{"compound": "In2S", "space_group": "R-3m, No. 166", "method": "PBEsol", "electronic DOS in a window of about ±0.4 eV centered on the Fermi energy [states/eV per atom]": 0.332}
{"compound": "CsAlBiH", "space_group": "P3m1, No. 156", "method": "r2SCAN", "electron effective mass m* [m₀]": 0.08}